hexagonal TiSi2(01-12) (P6222), C40 structure, 15.3 Å slab, relaxed in the 1×1 cell, cut between atomic planes 0.44 Å apart, with 1 Si per cell outermost on one side and 2 Si per cell on the other, on the side cut with 2 Si per cell outermost, for the Si atom 0.55 Å below the outermost atom / r²SCAN (remark: r2SCAN probably overstates the clean faces' magnetism) / out-of-plane displacement Δz from the bulk site (positive outward) 0.21 Å / in-plane shift Δr∥ from the bulk lattice site 1.31 Å / QTAIM atomic charge -0.48 e / closest Si–Si separation 2.326 Å
cubic Al (Fm-3m), kink in the [011]-oriented step on the (100) surface, unreconstructed, from the vicinal (11 -2 1) surface with kinks 8.5 Å apart and terraces 10.4 Å wide, mean over the Al atoms with 8 neighbours within 3.41 Å / GGA-PBEsol / outward displacement from the bulk position normal to the vicinal surface 0.01 Å / average change from bulk in the lengths of bonds to neighboring atoms 0.1 %
TiO2 (P42/mnm), (001) surface, rutile-type structure, 17.7 Å slab, relaxed in the 1×1 cell, cut between atomic planes 1.48 Å apart, with Ti and O outermost on both sides, for the O atom 1.54 Å below the outermost atom / r²SCAN (remark: may depend on the slab's thickness) / out-of-plane displacement Δz from the bulk site (positive outward) 0.02 Å / in-plane shift Δr∥ from the bulk lattice site 0.03 Å / QTAIM atomic charge -1.14 e / d_min(O-Ti) 1.777 Å
cubic Co (Fm-3m), single B-step kink (close-packed step, triangular microfacet) on (111), unreconstructed, from the vicinal (13 15 7) surface with kinks 8.6 Å apart and terraces 7.1 Å wide, mean over the Co atoms with 7 neighbours within 2.94 Å / GGA-PBEsol / outward displacement from the bulk position normal to the vicinal surface -0.11 Å / average change from bulk in the lengths of bonds to neighboring atoms -2.2 % / centre of the occupied d band (εd − EF) -2.00 eV / local magnetic moment 1.79 Bohr magnetons
SiC (F-43m), (100) surface, 19.6 Å slab, relaxed in the 1×1 cell, cut between atomic planes 1.09 Å apart, with Si outermost on one side and C on the other, on the side cut with C outermost, for the C atom 2.48 Å below the outermost atom / r²SCAN (remark: may depend on the slab's thickness) / out-of-plane displacement Δz from the bulk site (positive outward) 0.00 Å / in-plane shift Δr∥ from the bulk lattice site 0.00 Å / QTAIM atomic charge -1.40 e / closest C–C separation 1.343 Å
CoSi2, open step along [11-2] on the (111) surface, fluorite structure, unreconstructed, terrace ending in a whole Si-Co-Si layer, one layer high, from the vicinal (597) surface with terraces 13.2 Å wide, third lowest-energy edge termination in PBEsol at midway chemical potentials, whose least coordinated atom is Co with 4 neighbours, with 1 fewer Si atom per period than the crystal and its terraces would have, mean over the Si atoms with 7 neighbours within 2.76 Å / GGA-PBEsol / outward displacement from the bulk position normal to the vicinal surface -0.05 Å / average change from bulk in the lengths of bonds to neighboring atoms -1.1 %
cubic W (Im-3m), step running along the [010] direction on the (100) facet, unreconstructed, one layer high, from the vicinal (701) surface with terraces 11.1 Å wide, for the W atom with 8 neighbours within 3.28 Å / GGA-PBEsol / outward displacement from the bulk position normal to the vicinal surface -0.20 Å / average change from bulk in the lengths of bonds to neighboring atoms -3.2 % / centre of the occupied d band (εd − EF) -2.18 eV
orthorhombic Mo2C(010) (Pbcn), ζ-Fe2N-type structure, axes a < c < b, 18.2 Å slab, relaxed in the 1×1 cell, cut between atomic planes 1.54 Å apart, with Mo and C outermost on both sides, for the outermost C atom / r²SCAN (remark: r2SCAN probably overstates the clean faces' magnetism) / out-of-plane displacement Δz from the bulk site (positive outward) 0.06 Å / in-plane shift Δr∥ from the bulk lattice site 0.00 Å / QTAIM atomic charge -1.27 e / d_min(C-Mo) 2.031 Å
cubic RuTi(100) (Pm-3m), 15.3 Å slab, relaxed in the 1×1 cell, cut between atomic planes 1.53 Å apart, with Ti outermost on one side and Ru on the other, on the side cut with Ti outermost, for the Ru atom 1.42 Å below the outermost atom / r²SCAN (remark: r2SCAN probably overstates the clean faces' magnetism) / out-of-plane displacement Δz from the bulk site (positive outward) 0.06 Å / in-plane shift Δr∥ from the bulk lattice site 0.00 Å / QTAIM atomic charge -1.66 e / d_min(Ru-Ti) 2.591 Å / local magnetic moment 0.14 Bohr magnetons
cubic Ir (Fm-3m), kink in the [1-10]-oriented step on the (110) surface, unreconstructed, from the vicinal (10 11 -2) surface with kinks 10.8 Å apart and terraces 10.1 Å wide, mean over the Ir atoms with 11 neighbours within 3.25 Å / GGA-PBEsol / outward displacement from the bulk position normal to the vicinal surface 0.04 Å / average change from bulk in the lengths of bonds to neighboring atoms -0.3 % / centre of the occupied d band (εd − EF) -3.69 eV
cubic MgAl2O4(311) (Fd-3m), spinel structure, 14.6 Å slab, relaxed in the 1×1 cell, a cut that shares one atomic plane's atoms between the two sides, with O outermost on both sides, on one of the slab's two faces, for the Mg atom 0.49 Å below the outermost atom / r²SCAN (remark: may depend on the slab's thickness) / out-of-plane displacement Δz from the bulk site (positive outward) 0.09 Å / in-plane shift Δr∥ from the bulk lattice site 0.06 Å / QTAIM atomic charge 1.69 e / d_min(Mg-O) 1.928 Å
NiSi2, non-close-packed step running along [11-2] on the (111) surface, fluorite structure, unreconstructed, terrace ending in a whole Si-Ni-Si layer, one layer high, from the vicinal (375) surface with terraces 9.5 Å wide, third lowest-energy edge termination in PBEsol at midway chemical potentials, whose least coordinated atom is Ni with 4 neighbours, with 1 fewer Si atom per period than the crystal and its terraces would have, mean over the Si atoms with 9 neighbours within 2.80 Å / GGA-PBEsol / outward displacement from the bulk position normal to the vicinal surface 0.04 Å / average change from bulk in the lengths of bonds to neighboring atoms -0.2 %